GaNi2Mn [P4/mmm]
functional: GGA-PBEsol
volume: 12 Å³ per atom

CrRh2 [Pnma]
functional: HSE
volume: 13 Å³ per atom

B2 MnPd [Pm-3m], -3% biaxial strain in the (111) plane
functional: r²SCAN
remark: not the ground state
density of states within about 0.2 eV of the Fermi level: 0.495 states/eV per atom
spin polarisation near the Fermi level: -45.82 %
largest spin moment on one atom: 4.112 μB
energy relative to the unstrained cell: 23.77 meV/atom
mean in-plane stress, positive in tension: -8.884 GPa
experiment: unstrained MnPd (P4/mmm): ordered moment = 4.4 μB (for Mn, neutron diffraction)

Sn2Al2AgLiSe8 [Imm2], uniaxially strained by +1.5% along [001]
functional: HSE12s
calculated band gap: 0.8 eV

AuCoBa2N2 [Pmmm]
functional: GGA-PBEsol
net moment: 0.0 μB per atom

Li4Ag3 [I4/mmm]
functional: AM05
density of states within about 0.2 eV of the Fermi level: 0.313 states/eV per atom

In3Cu12Fe [P4/mmm], uniaxially strained by +1.5% along [100]
functional: HSE12s
calculated band gap: 0.0 eV

HgCuAgGeSe4 [Ama2]
functional: r²SCAN
lattice constant a: 8.645 Å
lattice constant b: 8.260 Å
lattice constant c: 11.27 Å
density: 6.278 g/cm³
mean distance to the nearest neighbour: 2.445 Å

GaPd3 [P6_3/mmc]
functional: r²SCAN+rVV10
calculated band gap: 0.0 eV

FeTa6Sb2 [P-62m]
functional: HSE
remark: doubtful: the reference from which the result counts may be unsound
energy of formation: 0.0 eV per atom

InCuLi2 [F-43m]
functional: GGA-PBEsol
energy of formation: -0.2 eV per atom

TiTe2 [P6_3/mmc]
functional: PET-OMAD-S (machine-learned potential)
remark: doubtful: it includes the strain energy of another functional's geometry
energy of formation: -0.6 eV per atom
experiment: TiTe2 (P-3m1): formation enthalpy = -50.9 kcal/mol

In2Au8Sb [C2/m]
functional: GGA-PBEsol
volume: 19 Å³ per atom

ZrAgNO [P4/mmm], at p = 2.5 GPa
functional: GGA-PBEsol
density of states within about 0.2 eV of the Fermi level: 0.223 states/eV per atom
mean Fermi velocity: 6.444 10⁵ m/s

ZnPdRuBa2 [Imm2]
functional: SOGGA11
volume: 26 Å³ per atom

Co5Zr [Cmmm]
functional: r²SCAN
remark: doubtful
lowest optical phonon at the zone centre (negative if imaginary): 124.0 cm⁻¹